compound, space group, method, result
kesterite copper zinc silicon selenide, -, r2SCAN, Vzz(Zn) -0.83 ×10²¹ V/m²; ηQ(Zn) 0.00; magnitude of CQ(Zn) 2.44 MHz; highest ν_NQR(Zn) 0.733 MHz; Vzz(Si) 0.024 ×10²¹ V/m²; ηQ(Si) 0.00
LaPdAu4, F-43m, r2SCAN, Vzz(La) 0.00 ×10²¹ V/m²; Vzz(Pd) 0.00 ×10²¹ V/m²
La6CoNiSn2, No. 139, r2SCAN, Vzz(Co) -13.0 ×10²¹ V/m²; ηQ(Co) 0.00; magnitude of CQ(Co) 132 MHz; highest ν_NQR(Co) 28.2 MHz; Vzz(Ni) 11.2 ×10²¹ V/m²; ηQ(Ni) 0.00
calcium monosulfide, No. 194, r2SCAN, Vzz(Ca) -0.50 ×10²¹ V/m²; ηQ(Ca) 0.00; magnitude of CQ(Ca) 0.494 MHz; highest ν_NQR(Ca) 0.106 MHz; Vzz(S) 1.18 ×10²¹ V/m²; ηQ(S) 0.00
YPd9Sn2, P4/mmm, r2SCAN, Vzz(Y) 0.68 ×10²¹ V/m²; ηQ(Y) 0.00; Vzz(Sn) -0.87 ×10²¹ V/m²; ηQ(Sn) 0.00
Rb2WBr4F2, No. 12, r2SCAN+U+rVV10, Vzz(Rb) 2.43 ×10²¹ V/m²; ηQ(Rb) 0.96; magnitude of CQ(Rb) 7.83 MHz; highest ν_NQR(Rb) 4.48 MHz; Vzz(W) 37.2 ×10²¹ V/m²; ηQ(W) 0.07
Cu2InF8, No. 12, r2SCAN, Vzz(Cu) -4.76 ×10²¹ V/m²; ηQ(Cu) 0.11; magnitude of CQ(Cu) 25.3 MHz; highest ν_NQR(Cu) 12.7 MHz; Vzz(In) 7.88 ×10²¹ V/m²; ηQ(In) 0.34
Sc3RuC4, No. 71, r2SCAN, Vzz(Ru) 14.9 ×10²¹ V/m²; ηQ(Ru) 0.04; magnitude of CQ(Ru) 166 MHz; highest ν_NQR(Ru) 49.7 MHz; Vzz(C) 2.18 ×10²¹ V/m²; ηQ(C) 0.59
LuNiGa, No. 62, r2SCAN, Vzz(Lu) 6.73 ×10²¹ V/m²; ηQ(Lu) 0.90; magnitude of CQ(Lu) 568 MHz; highest ν_NQR(Lu) 111 MHz; Vzz(Ni) 3.74 ×10²¹ V/m²; ηQ(Ni) 0.55
Ba2Ag2In, C2/m, r2SCAN, Vzz(In) -6.92 ×10²¹ V/m²; ηQ(In) 0.65; magnitude of CQ(In) 129 MHz; highest ν_NQR(In) 20.8 MHz
Cu2AuAsSe4, No. 121, r2SCAN, Vzz(Cu) -1.54 ×10²¹ V/m²; ηQ(Cu) 0.00; magnitude of CQ(Cu) 8.20 MHz; highest ν_NQR(Cu) 4.10 MHz; Vzz(As) 0.37 ×10²¹ V/m²; ηQ(As) 0.00
Rb2Ca2NpO6, C2/m, r2SCAN+U, Vzz(Rb) -9.27 ×10²¹ V/m²; ηQ(Rb) 0.26; magnitude of CQ(Rb) 29.9 MHz; highest ν_NQR(Rb) 15.1 MHz; Vzz(Ca) 3.38 ×10²¹ V/m²; ηQ(Ca) 0.07